Compound, Space group, System, Method, Remark, Result
tetragonal BeCdGe2P4, I-4, -, LDA, -, calculated maximum bandgap in the neighbourhood of the Fermi energy 0.869 eV; calculated energy separation between the highest filled and lowest empty states 0.869 eV
orthorhombic Ba2Au4AgZn3 intermetallic, C222, "Sr_{Ba} defect, 1 in 6", PET-OMat-S (machine-learned potential), -, substitution energy E_sub 0.0 eV
triclinic Sn5TeSe5, P-1, "neutral Se_{Sn} defect (site 1 of 3), 33-atom cell, from the pure elements", PET-OMAD-S (machine-learned potential), -, energy of formation 1.1 eV
tetragonal PtPd9Sn2 intermetallic, P4/mmm, "Cd_{Sn} defect, 1 in 4", r²SCAN+SOC, doubtful: it includes the strain energy of another functional's geometry, substitution energy E_sub 0.6 eV
rhombohedral Hf2ZrTi5N8 (hafnium zirconium titanium nitride), R3m, "W_{Ti} defect (site 5 of 5), 20% W", HSE06, -, electronic DOS in a window of about ±0.4 eV centered on the Fermi energy 0.308 states/eV per atom
Sn3GeS4Se4, -, "Cl_{S} defect (site 3 of 4) in a sheet, 1 in 12", r2SCAN, doubtful, vacuum work function 5.4 eV
trigonal Ti2Co4Al3 intermetallic, P-3m1, "neutral Ti_{Co} defect (8-fold site), 36-atom cell, from the pure elements", r2SCAN, -, energy of formation 1.7 eV
tetragonal Ta3Pt4 intermetallic, I4/mmm, -, PBEsol, -, V/N 16 Å^3/atom
rhombohedral RuNiCu2 intermetallic, R3m, -, SevenNet-0 (machine-learned potential), without LO-TO splitting, highest-frequency Γ mode without LO–TO splitting 237 1/cm
MgZn7O8, R3m, -, HSE06, -, a-axis length 3.231 angstrom; unit-cell parameter c 63.25 angstrom
hexagonal WAl5 intermetallic, P6322, "Lu_{W} defect, 1 in 8", LAK, -, electronic DOS in a window of about ±0.4 eV centered on the Fermi energy 0.228 states/eV per atom
tetragonal Rh3CuAl2 intermetallic, P4/mmm, "neutral Vac_{Al} defect, 24-atom cell, from the pure elements", PET-MAD-S 1.6 (machine-learned potential), -, energy of formation 3.8 eV
monoclinic Sr4SbBr5, C2/m, -, HISS, -, calculated Eg^dir 2.392 eV; direction-averaged hole mass mh (harmonic mean) 0.620 m0
hexagonal SrPdSb (strontium palladium antimonide), P-6m2, "(11-20)-oriented surface, 6.8 Å film", PBEsol, -, vacuum work function 3.9 eV
trigonal NiCu2Zn3 intermetallic, P-3m1, -, r²SCAN+rVV10, -, V/N 12 Å^3/atom
orthorhombic Sc2HfNiCu2Al3 (010) surface, Amm2, 6.0 Å film, r²SCAN+rVV10, -, vacuum work function 3.6 eV